Calculated properties

1. substrate-free HfO₂ film 6 cation layers thick, cut parallel to the (001) plane of the monoclinic P21/c crystal, 2×1 surface cell, unpassivated surfaces, 1 Nb_Hf and 1 N_O co-doping per 53 Å² supercell, dopants in the next-to-outermost cation layer: r²SCAN on r²SCAN+rVV10 geometries (remark: the same calculation in r2SCAN+rVV10 missed its lab check) segregation energy from the film center, negative if favorable -0.104 eV per Nb
2. freestanding ZrO₂ membrane with (001) faces and 6 cation layers, derived from the polar oIII polymorph (Pca2_1), c-axis polarization, (1×2) surface cell, passivated with 2 OH⁻ at the positive polar face and 2 H⁺ at the negative polar face, 1 Nb on Zr sites plus 1 N on O sites in a 53 Å² cell, dopants in the top cation layer at the positive polar face: one-shot HSE06 on r²SCAN+rVV10 orbitals and geometries (remark: the same calculation in r2SCAN+rVV10 missed its lab check; includes a lasting rearrangement of the host) segregation energy from the film center, negative if favorable -1.155 eV per Nb